crystal & symmetry & method & lowest optical phonon at the zone centre (negative if imaginary) [cm⁻¹] \\
\hline
Ba$_2$Sc$_2$O$_5$ & #12 & rigid-ion Morse (force field) & 71.73 \\